Simulation summary

Calculations on a (10-10) slab of wurtzite aluminium nitride (8.1 Å thick film) with GGA-PBEsol yield an ionization potential (IP) of 5.7 eV. Experiment gives AlN (P63mc) an ionisation energy of 9.5 eV (air-exposed epitaxial film, unchanged after sputter and anneal, synchrotron ARUPS).